Computed values

compound & symmetry & system & method & remark & defect formation energy [eV] \\
\hline
Ca$_3$TaO$_6$ (calcium tantalum oxide) & R-3, No. 148 & neutral point defect O$_{i}$, vs. pure elements, 40 atoms/cell & GGA-PBEsol & - & -0.84 \\
W$_3$MoSi$_2$C$_6$ & P3m1, No. 156 & neutral point defect Vac$_{Si}$ (site 1 of 2), vs. pure elements, 48 atoms/cell & GGA-PBEsol & - & 4.61 \\
SnGeSi$_2$O$_8$ & P-4, No. 81 & neutral point defect Vac$_{Sn}$, vs. pure elements, 48 atoms/cell & WC & doubtful: it includes the strain energy of another functional's geometry & 8.34 \\
CrTiHfN$_3$ (chromium titanium hafnium nitride) & P3m1, No. 156 & neutral point defect Vac$_{Cr}$, vs. pure elements, 24 atoms/cell & LAK & not the ground state; doubtful: it includes the strain energy of another functional's geometry & 0.39 \\
HgCrF$_6$ (mercury chromium fluoride) & R-3, No. 148 & neutral point defect Ar$_{i}$, vs. pure elements, 32 atoms/cell & HSE & doubtful: it includes the strain energy of another functional's geometry & 2.07 \\
Mg$_2$ScGe (magnesium scandium germanide) & P4/mmm, No. 123 & neutral point defect Mg$_{Ge}$, vs. pure elements, 32 atoms/cell & r²SCAN+D3(BJ)-ATM & - & 1.77 \\
TaPtSSe$_3$ & P3m1, No. 156 & neutral point defect H$_{i}$, vs. pure elements, 24 atoms/cell & PET-MAD-S 1.6 (machine-learned potential) & doubtful: it includes the strain energy of another functional's geometry & 0.40 \\
ordered GeS$_{0.375}$Te$_{0.625}$ & Cm, No. 8 & neutral point defect Vac$_{Te}$ (site 3 of 3), vs. pure elements, 32 atoms/cell & GGA-PBEsol & - & 2.05 \\